Computed values

YZn₁₀Ga₂ (space group Fmmm) was studied in DFT (r2SCAN), where its Y-site Vzz equals -1.77 ×10²¹ V/m², its (Vxx − Vyy)/Vzz at the Y site equals 0.07, its Ga-site Vzz equals -3.00 ×10²¹ V/m², its (Vxx − Vyy)/Vzz at the Ga site equals 0.51, its magnitude of e²qQ/h at the Ga site equals 12.4 MHz and its highest-frequency Ga NQR line equals 6.46 MHz.
ZrTiPt₆ (space group P6₃/mmc) was studied in DFT (r2SCAN), where its Zr-site Vzz equals -2.55 ×10²¹ V/m², its (Vxx − Vyy)/Vzz at the Zr site equals 0.00, its magnitude of e²qQ/h at the Zr site equals 10.8 MHz, its highest-frequency Zr NQR line equals 3.25 MHz and its Ti-site Vzz equals -0.02 ×10²¹ V/m².